* Ho2Pt in Pnma, #62: r2SCAN stiffness matrix element C11 107 GPa, stiffness matrix element C12 56.3 GPa, stiffness matrix element C13 57.8 GPa, stiffness matrix element C22 122 GPa, stiffness matrix element C23 63.9 GPa, stiffness matrix element C33 122 GPa
* Hg4ZnTe5 in R3m, #160: r2SCAN+rVV10 average QTAIM charge of Hg 0.16 e, average QTAIM charge of Zn 0.61 e, average QTAIM charge of Te -0.25 e